{"compound": "RuSi", "space_group": "Pm-3m", "system": "uniaxial strain ⊥ (110), zero transverse strain", "method": "r2SCAN", "remark": "past the first instability in r2SCAN", "d(Ru–Si) of the most stretched bond at tensile strain ε = 9% [Å]": 2.676, "d(Ru–Si) of the most stretched bond at tensile strain ε = 12% [Å]": 2.728, "d(Ru–Si) of the most stretched bond at tensile strain ε = 15% [Å]": 2.781, "d(Ru–Si) of the most stretched bond at tensile strain ε = 18% [Å]": 2.834, "d(Ru–Si) of the most stretched bond at tensile strain ε = 21% [Å]": 2.887, "d(Ru–Si) of the most stretched bond at tensile strain ε = 24% [Å]": 2.940}